DFT results

Pb2STe (P3m1)
functional: DFT-LDA
remark: without LO-TO splitting
highest phonon wavenumber at q = 0 (without LO–TO splitting): 191 cm^-1

InAlP2 (Pmn21)
functional: DFT (PBEsol)
hole effective mass m<sub>h</sub>* harmonically averaged over directions: 0.302 m₀

AsAuBr<sub>6</sub>Cs<sub>2</sub> (Fm-3m, No. 225)
functional: DFT (PBEsol)
V/N: 31.5 Å^3/atom

Zr3MoN4 (Cmmm), at 6 GPa
functional: DFT (PBEsol)
lattice constant a: 6.254 Å
b-axis lattice constant: 8.913 Å
lattice constant c: 3.172 Å
calculated density: 7.996 g cm⁻³
average distance from each atom to its closest neighbor: 2.221 Å
shortest Zr nearest-neighbour distance: 2.213 Å